First-principles data

crystal, symmetry, case, functional, E_form [eV per atom], lab value
Th3UC4, P4/mmm, -, r²SCAN+rVV10, -0.36, -
Hf₂TiO₆, #60, -, r²SCAN+U, -3.68, -
InCrNbO₇, #147, -, r²SCAN+rVV10, -2.13, -
Zr₁₀Te₁₁, #156, without spin polarization, DFT-r2SCAN, -1.01, -
cubic double perovskite strontium aluminum niobate, -, -, DFT-r2SCAN, -3.29, -
hafnium mononitride, #194, without spin polarization, DFT-r2SCAN, -1.77, "HfN (B1, Fm-3m): formation enthalpy = -88.2 kcal/mol (298 K)"
Sc₇O₆N₃, #162, -, DFT-r2SCAN, -3.11, -
PbY3Bi4Te12, R3m, -, r²SCAN+rVV10, -0.77, -
BaCoN, #62, -, DFT-r2SCAN, -0.55, -
LaBi6SbS12, P21/m, -, optB88-vdW, -0.65, -
LiYGeS3, P21/m, -, r²SCAN+rVV10, -1.44, -
MoSi, #129, -, DFT-r2SCAN, -0.37, -